Ag₂RuF₆ [P4₂/mnm] by r2SCAN and HSE06 (remark: has imaginary modes) => high-frequency dielectric constant 2.82, index of refraction 1.68, Δn 0.004, optical reflectivity at photon energies below Eg 0.064, high-frequency polarizability α∞ 12.7 Å³ per formula unit, maximum polar-mode LO frequency ωLO 626 1/cm
Cu₃PS₄ [I-42m] by HSE06 => high-frequency dielectric constant 7.26, index of refraction 2.69, Δn 0.039, optical reflectivity at photon energies below Eg 0.210, high-frequency polarizability α∞ 22.2 Å³ per formula unit
BaMg₃TiN₄ [Cm] by r2SCAN => high-frequency dielectric constant 5.87, ε0 − ε∞ 10.3, index of refraction 2.42, Δn 0.076, optical reflectivity at photon energies below Eg 0.173, high-frequency polarizability α∞ 18.5 Å³ per formula unit
orthorhombic CsCaI₃ [Pnma] by HSE06 => high-frequency dielectric constant 3.28, index of refraction 1.81, Δn 0.006, optical reflectivity at photon energies below Eg 0.083, high-frequency polarizability α∞ 22.9 Å³ per formula unit
AgBiZrS₄ [Imma] by HSE06 => high-frequency dielectric constant 8.37, index of refraction 2.89, Δn 0.134, optical reflectivity at photon energies below Eg 0.236, high-frequency polarizability α∞ 28.9 Å³ per formula unit
ZnSnO3 [Pnma] by r2SCAN (remark: has imaginary modes) => high-frequency dielectric constant 4.47, index of refraction 2.12, Δn 0.021, optical reflectivity at photon energies below Eg 0.128, high-frequency polarizability α∞ 7.04 Å³ per formula unit, maximum polar-mode LO frequency ωLO 736 1/cm
fergusonite TmNbO₄ by HSE06 => high-frequency dielectric constant 4.30, index of refraction 2.07, Δn 0.104, optical reflectivity at photon energies below Eg 0.122, high-frequency polarizability α∞ 8.89 Å³ per formula unit
BaFe₂F₈ [C2] by r2SCAN+U and HSE06 => high-frequency dielectric constant 2.46, ε0 − ε∞ 6.55, index of refraction 1.57, Δn 0.030, optical reflectivity at photon energies below Eg 0.049, high-frequency polarizability α∞ 12.0 Å³ per formula unit